compound	symmetry	system	theory	remark	result
Cs₂MoOF₅	I4mm, tetragonal	(100)-oriented surface, 6.4 Å film	HSE	-	mean NN distance 2.134 Å; slab thickness between the outermost nuclei 5.670 Å; shortest interatomic distance d_min 1.686 Å
Ba₂ZnIn	-	(110) thin film, about 14 Å thick	GGA-PBEsol	-	lattice parameter along the a axis 5.797 Å; lattice parameter b 8.198 Å; mean NN distance 3.408 Å; thickness between the outermost atoms 11.71 Å
NbRhAl₂	P4/mmm, tetragonal	(110)-oriented surface, 6.2 Å film	DFT-LDA	-	vacuum work function 4.61 eV
NiAlPb	F-43m, cubic	-	vdW-DF3-opt2	-	average DOS within approximately ±0.4 eV of the Fermi level 0.371 states/eV per atom
CsCl-type uranium arsenide	-	(110)-oriented surface, 14.6 Å film	GGA-PBEsol	-	vacuum work function 3.56 eV
BaAl₂Si₂	I4/mmm, tetragonal	(101)-oriented surface, 16.0 Å film	r²SCAN	doubtful: it includes the strain energy of another functional's geometry	surface energy per unit area 0.72 J/m^2
Ca2AuCu	P4/mmm	neutral Au vacancy, 32-atom cell	r2SCAN+SOC	-	average DOS within approximately ±0.4 eV of the Fermi level 0.609 states/eV per atom
ordered In₀.₈Al₀.₂P₀.₆Sb₀.₄	I-4m2, tetragonal	(100)-oriented surface, 8.6 Å film	GGA-PBEsol	-	E_vac − E_VBM 4.73 eV
HfPd₉Zn₂	P4/mmm, tetragonal	Au-for-Pd substitution (AuPd) (site 3 of 4), 1 in 18	MACE-MPA-0 (machine-learned potential)	-	energy of substitution -0.14 eV
Ti4Mo3	Cm	(010) surface, 6.3 Å film	GGA-PBEsol	-	vacuum work function 3.73 eV
Mg₃Ag₂Ga₉	C2/m, monoclinic	(100)-oriented surface, 12.0 Å film	HSE	-	calculated electronic band gap 0.00 eV
NbW₃SSe₇	Pm, monoclinic	neutral W monovacancy (VW) (site 1 of 3), 24-atom cell, from the pure elements	rVV10	doubtful: the cell, or its vacuum, may be too small for this result	E_f 3.12 eV
NaYCoWO6	P21	neutral Y-on-Na antisite, 40-atom cell, from the pure elements	r2SCAN+rVV10	doubtful: it includes the strain energy of another functional's geometry	E_f -2.54 eV
ZrNi₅Al₄	P4/mmm, tetragonal	-	r²SCAN	-	enthalpy of formation -0.61 eV/atom
Pd₅AuInSb	Amm2, orthorhombic	-	r²SCAN	-	average DOS within approximately ±0.4 eV of the Fermi level 0.403 states/eV per atom; highest zone-center phonon frequency of the computed cell 187.9 1/cm; mixing energy relative to Pd₆InSb and Au₆InSb in the P-6m2 structure -19.68 meV atom⁻¹
Sn₇C	P-4m2, tetragonal	-	BEEF-vdW	-	average DOS within approximately ±0.4 eV of the Fermi level 0.273 states/eV per atom
K2CuIrH6	P-3m1	-	GGA-PBEsol	without LO-TO splitting	highest Γ-point phonon frequency 1955 1/cm
Fe₇Ir	I4/mmm, tetragonal	(100)-oriented surface, 8.0 Å film	MACE-MPA-0 (machine-learned potential)	-	surface energy per unit area 2.26 J/m^2
ScAu₄Zn₂Al	R-3m, rhombohedral	neutral Au antisite on the Sc site (AuSc), 32-atom cell	SOGGA	-	average DOS within approximately ±0.4 eV of the Fermi level 0.348 states/eV per atom
Cd₅ZnS₄Se₂	Pmm2, orthorhombic	Hg-for-Cd substitution (HgCd) (next to 2 S and 2 Se), 1 in 20	mBEEF	doubtful: it includes the strain energy of another functional's geometry	energy of substitution 1.09 eV
SnPtS₃Se	Cm, monoclinic	Sb-for-Se substitution (SbSe) (next to 3 Sn), 1 in 6	HSE06+D3(BJ)	doubtful: it includes the strain energy of another functional's geometry	energy of substitution 2.19 eV
ordered Cd₀.₅Zn₀.₅S₀.₇₅Te₀.₂₅	R3m, rhombohedral	Se-for-Te substitution (SeTe), 1 in 4	PET-OMat-S (machine-learned potential)	-	energy of substitution -0.67 eV
ZrS₂I₂	P-1, triclinic	-	HISS	-	calculated Eg (direct) 2.549 eV
PdCuIn4	P4/mmm	-	PET-OMat-S (machine-learned potential)	-	Hill-averaged shear modulus GH 21.47 GPa; Hill Young's modulus EH 57.78 GPa; elastic stiffness constant C11 90.07 GPa; elastic stiffness constant C12 47.05 GPa; elastic stiffness constant C13 48.90 GPa; elastic stiffness constant C33 90.74 GPa